We ran transition-state theory on HSE06-D3(BJ)//r2SCAN+rVV10 on the ligand transfer F* + Al(C2H5)3 → C2H5* + AlF(C2H5)2, which hands C2H5 to a top Si atom (originally bonded to 3 O and 1 F) on α-cristobalite SiO2(101) with 4.9 F per nm² (1.63 nm² cell) (remark: r2SCAN+rVV10 missed its lab check on barriers; a higher saddle may lie on the way) and found that its log10 of the rate constant of crossing the barrier in s⁻¹ (from the adsorbed state, 150 °C) is 1.9, its log10 of the rate constant of crossing the barrier in s⁻¹ (from the adsorbed state, 250 °C) is 3.8 and its log10 of the rate constant of crossing the barrier in s⁻¹ (from the adsorbed state, 350 °C) is 5.0.

When the reaction N-SiF3* + NH3 → N-SiF2(NH2)* + HF (co-reactant's ligand exchange; following N-H* + SiF4 → N-SiF3* + HF; the grafted Si is bonded to one NH of the surface) on β-Si3N4(0001) surface with 6.0 NH2/nm² and 6.0 NH/nm² (lateral cell size 1.50 nm²) is calculated with transition-state theory on HSE06-D3(BJ)//r2SCAN+rVV10 with a ωB97M-V cluster correction (remark: r2SCAN+rVV10 missed its lab check on barriers; the products lie above the transition state), the log10 of the rate constant of crossing the barrier in s⁻¹ (from the adsorbed state, 300 °C) is 6.1 and the log10 of the rate constant of crossing the barrier in s⁻¹ (from the adsorbed state, 400 °C) is 7.1.

We ran transition-state theory on rev-vdW-DF2//r2SCAN+rVV10 on the reaction SnH4(g) → SnH3* + H* (dissociative adsorption) at the two atoms of one dimer (bare Si and bare Si) on clean Si(001)-(2×1) (lateral cell area of 2.36 nm²) (remark: r2SCAN+rVV10 missed its lab check on barriers; a barrierless path may exist) and found that its log10 of the rate constant of crossing the barrier in s⁻¹ (from the adsorbed state, 400 °C) is 11.2, its log10 of the rate constant of crossing the barrier in s⁻¹ (from the adsorbed state, 600 °C) is 11.3, its log10 of the rate constant of crossing the barrier in s⁻¹ (from the adsorbed state, 800 °C) is 11.5 and its log10 of the rate constant of crossing the barrier in s⁻¹ (from the adsorbed state, 1000 °C) is 11.5.

When the etch step *Ga + *NH2 + HF(g) + H2O(g) → *Ga-F + H2O(g) + NH3(g) (HF turning NH2 into NH3, with H2O as the proton's relay) on slab of GaN(0001) passivated with NH2 on ¾ of its uppermost Ga atoms and NH3 on the remaining ¼ (A = 1.05 nm² per surface cell) is calculated with transition-state theory on RPBE//r2SCAN+rVV10 (remark: not checked against measurements; the polar slab has an unscreened field), the log10 of the rate constant of crossing the barrier in s⁻¹ (from an intermediate, 25 °C) is -16.9, the log10 of the rate constant of crossing the barrier in s⁻¹ (from an intermediate, 250 °C) is -3.8 and the log10 of the rate constant of crossing the barrier in s⁻¹ (from an intermediate, 600 °C) is 3.1.